Computed values

## rutile (TiO2), Vac_{Ti}, charge -3, spin 1/2, about C1 symmetry, nucleus: Ti with 6 O at 1.75 to 2.14 Å, 1.98 Å from the atom with the most spin
r2SCAN on HSE06 geometries results
remark: this charge is never the stable one; in a test radical the isotropic part was over 25% off the all-electron value
isotropic part of the ⁴⁷Ti hyperfine tensor: 6.40 MHz
axial component of the ⁴⁷Ti hyperfine tensor, (A∥ − a_iso)/2: 0.26 MHz